Calculated properties

Within PW91, MgCd2ZnO4 (space group P3m1) is found to have a theoretical lowest direct band-gap energy E_dir of 0.402 eV.